Simulation summary

Within r2SCAN+rVV10, the band of the antisymmetric deformation of CH3 bonded to C (mixed with the scissor of CH2 bonded to C and N; 5 modes per cell) at the reacting site after the step O-H* + SiMe3(NEt2) → O-SiMe2(NEt2)* + CH4 on amorphous SiO₂ surface with 4.1 OH groups per nm² (1.5 nm² cell) (remark: one small patch, and a learned potential made the glass; the product may have lower forms) is found to have a portion of the band attributable to the stated motion of 66 %.